Computed values

| Compound | Case | Method | Remark | Change in adsorption energy from the clean surface (positive if weaker) [eV] |
|---|---|---|---|---|
| HCO adsorbed on Mo(110) precovered with 2.3 acac per nm² | 1.75 nm² cell, acac: acetylacetonate | optB88-vdW//rev-vdW-DF2 | the same calculation in rev-vdW-DF2 missed its lab check on clean surfaces; the layer rearranges into a higher form than its reference, and a lower one may exist; the layer has a lower arrangement that the search missed; the clean surface's cell may differ in width | 0.33 |